Within DFT-r2SCAN, Ta4MoFe [P4/mmm] is found to have a nearest neighbours (Ta–Fe) of 2.70 Å and a nearest neighbours (Ta–Mo) of 2.75 Å.
Within DFT-r2SCAN, CaAgSi$_{2}$ [Cmcm] is found to have a nearest neighbours (Si–Si) of 2.31 Å, a nearest neighbours (Ag–Si) of 2.57 Å and a nearest neighbours (Ca–Si) of 3.14 Å.
Within DFT-r2SCAN, HfZrMnRh [F$\bar{4}$3m] is found to have a nearest neighbours (Hf–Mn) of 2.78 Å, a nearest neighbours (Hf–Rh) of 2.78 Å and a nearest neighbours (Zr–Mn) of 2.78 Å.
Within r²SCAN+rVV10, Rb$_{6}$I$_{5}$Cl [C2/m] is found to have a nearest neighbours (Rb–Cl) of 3.39 Å and a nearest neighbours (Rb–I) of 3.59 Å.
Within r²SCAN+rVV10, CeCmPo6 [Amm2] is found to have a nearest neighbours (Po–Po) of 3.21 Å, a nearest neighbours (Cm–Po) of 3.33 Å and a nearest neighbours (Ce–Po) of 3.34 Å.
Ho2NBrCl2 [C2/m] was studied in r²SCAN+rVV10, where its nearest neighbours (Ho–N) equals 2.21 Å, its nearest neighbours (Ho–Cl) equals 2.71 Å and its nearest neighbours (Ho–Br) equals 2.86 Å.
Within DFT-r2SCAN, Fe$_{2}$CoPt$_{8}$ [C2/m] is found to have a nearest neighbours (Fe–Pt) of 2.64 Å and a nearest neighbours (Co–Pt) of 2.69 Å.
ScPd$_{2}$Al$_{4}$ [Pnma] was studied in DFT-r2SCAN, where its nearest neighbours (Pd–Al) equals 2.49 Å and its nearest neighbours (Sc–Al) equals 2.93 Å.